DFT results

Crystal & System & Method & Remark & HOMO offset relative to the polar Pca2_1 film, with levels aligned at the anions [eV] & CBO with respect to the polar Pca21 film, aligned at the anions [eV] \\
\hline
tetragonal Hf0.5Zr0.5O2 (P42/nmc) & in-plane lattice fixed to the polar phase's (111) plane at +1% biaxial strain, most stable orientation of this phase, one Hf16Zr16O64 special quasirandom structure & HSE06 on r2SCAN+rVV10 geometries & not checked against measurements & -0.19 & 0.06 \\
vacancy-compensated Ga-doped Hf0.5Zr0.5O2 (monoclinic, P21/c) with 6.25% Ga on cation sites and 1.56% vacancies on O sites & in-plane lattice fixed to the polar phase's (001) plane at +1% biaxial strain, most stable orientation of this phase, one Hf15Zr15Ga2O63 special quasirandom structure & HSE06 on r2SCAN+rVV10 geometries & not checked against measurements & 0.11 & 0.38 \\
gadolinium-doped tetragonal ZrO2 (space group P42/nmc) with Gd on 6.25% of its cation sites and compensating vacancies on 1.56% of its O sites & in-plane lattice fixed to the polar phase's (001) plane at +2% biaxial strain, most stable orientation of this phase, one Zr30Gd2O63 special quasirandom structure & HSE06 on r2SCAN+rVV10 geometries & not checked against measurements; the tetragonal cell is distorted, and is tetragonal only on average; 4f levels left out & -0.06 & 0.56 \\
tetragonal (P42/nmc) Hf0.5Zr0.5O2 with Ce on 6.25% of the cation sites & clamped to the polar phase's (111) plane at -2% biaxial strain, in its own lowest orientation, one quasi-random Hf15Zr15Ce2O64 cell & HSE06 on r2SCAN+rVV10 geometries & not checked against measurements; the tetragonal cell is distorted, and is tetragonal only on average & -0.16 & -0.20 \\
tetragonal (P42/nmc) Hf0.5Zr0.5O2 with Gd on 6.25% of the cation sites and compensating vacancies on 1.56% of the O sites & clamped to the polar phase's (001) plane at -3% biaxial strain, in its own lowest orientation, one quasi-random Hf15Zr15Gd2O63 cell & HSE06 on r2SCAN+rVV10 geometries & not checked against measurements; 4f levels left out & -0.03 & 0.79 \\
antipolar orthorhombic (Pbca) ZrO2 with Sr on 3.12% of the cation sites and compensating vacancies on 1.56% of the O sites & clamped to the polar phase's (111) plane at -1% biaxial strain, in its own lowest orientation, one quasi-random Zr31SrO63 cell & HSE06 on r2SCAN+rVV10 geometries & not checked against measurements & -0.12 & 0.18 \\
vacancy-compensated Sr-doped HfO2 (monoclinic, P21/c) with 3.12% Sr on cation sites and 1.56% vacancies on O sites & in-plane lattice fixed to the polar phase's (111) plane at -2% biaxial strain, most stable orientation of this phase, one Hf31SrO63 special quasirandom structure & HSE06 on r2SCAN+rVV10 geometries & not checked against measurements; the monoclinic phase is strongly distorted & 0.03 & 0.35 \\
vacancy-compensated Ca-doped Hf0.5Zr0.5O2 (monoclinic, P21/c) with 3.12% Ca on cation sites and 1.56% vacancies on O sites & in-plane lattice fixed to the polar phase's (001) plane at -2% biaxial strain, most stable orientation of this phase, one Zr16Hf15CaO63 special quasirandom structure & HSE06 on r2SCAN+rVV10 geometries & not checked against measurements & -0.08 & 0.07 \\
orthorhombic antipolar polymorph of HfO2 with Pbca symmetry & epitaxial constraint: polar phase (111), biaxial strain -3%, orientation chosen by lowest energy for this phase & HSE06 on r2SCAN+rVV10 geometries & not checked against measurements & -0.14 & -0.17 \\
Mg-substituted polar orthorhombic ZrO2 with Mg on 3.12% of cation sites and 1.56% of the O sites vacant to compensate it & in-plane lattice fixed to the polar phase's (001) plane at +2% biaxial strain, most stable orientation of this phase, one Zr31MgO63 special quasirandom structure & HSE06 on r2SCAN+rVV10 geometries & not checked against measurements & -0.01 & 0.04 \\
vacancy-compensated Y-doped ZrO2 (monoclinic, P21/c) with 6.25% Y on cation sites and 1.56% vacancies on O sites & in-plane lattice fixed to the polar phase's (001) plane at -2% biaxial strain, most stable orientation of this phase, one Zr30Y2O63 special quasirandom structure & HSE06 on r2SCAN+rVV10 geometries & not checked against measurements & -0.14 & 0.19 \\
vacancy-compensated Ba-doped HfO2 (monoclinic, P21/c) with 3.12% Ba on cation sites and 1.56% vacancies on O sites & in-plane lattice fixed to the polar phase's (111) plane at +1% biaxial strain, most stable orientation of this phase, one Hf31BaO63 special quasirandom structure & HSE06 on r2SCAN+rVV10 geometries & not checked against measurements & -0.02 & -0.05 \\